DFT results

crystal, space group, system, theory, remark, top optical phonon [cm⁻¹]
NbVO₅, P4/nmm, P = 6 GPa, PBEsol, without LO-TO splitting, 1006
YAuOSe, P4/nmm, -, MACE-MPA-0 (machine-learned potential), without LO-TO splitting, 441
Li₃Ga, Fm3̄m, P = 3 GPa, r2SCAN, without LO-TO splitting, 424
In₂Al₂NP₃, Pmm2, uniaxially strained by +3% along [010], HSE06, without LO-TO splitting, 635
Sr2SeI2, P-3m1, -, LDA, without LO-TO splitting, 169
Zr₂MoPd, P4/mmm, -, PBEsol, without LO-TO splitting, 235
Y₂Ir₂Ga, Immm, -, SevenNet-0 (machine-learned potential), without LO-TO splitting, 190
β-HfMo₂O₈, -, "+2% biaxial strain in (001), no Poisson relaxation", HSE06, without LO-TO splitting, 1071
Li2TlRhO4, P2/m, -, SevenNet-0 (machine-learned potential), without LO-TO splitting, 431
Ti₆Mn₃Al₂Tl, Cmmm, -, PBEsol, without LO-TO splitting, 337
IrPtGe, F-43m, -, PBEsol, without LO-TO splitting, 248
InAl3Sb4, Pmm2, -, HISS, without LO-TO splitting, 343
BaRhCoP₂, I4̄m2, -, PBEsol, without LO-TO splitting, 385
ReCu₄In, F4̄3m, same cell size and shape as MnCu₄In, r2SCAN, without LO-TO splitting, 332
TiCu₃, P4/mmm, -, PBEsol, without LO-TO splitting, 268
AlB2-type HfB₂, P6/mmm, "(101̄0) biaxial strain, ε = +2.25%", PET-MAD-S 1.6 (machine-learned potential), without LO-TO splitting, 762
Ca₂PdAu, Fm3̄m, -, r2SCAN, without LO-TO splitting, 213
KTaF6, R-3, on the lattice of TlTaF6, PBEsol, without LO-TO splitting, 669
YCuS2, P3m1, -, r2SCAN, without LO-TO splitting, 342
Hg2Cd3SSe4, Imm2, -, r2SCAN, without LO-TO splitting, 264
PtAu2, P-3m1, -, CHGNet 0.3.0 (machine-learned potential), without LO-TO splitting, 116
VAlO₂, R3̄m, -, LDA, without LO-TO splitting, 671
B2 CoGa, -, P = 3 GPa, SG4, without LO-TO splitting, 255
GaAlAsSb, P3m1, P = 8 GPa, r2SCAN, without LO-TO splitting, 375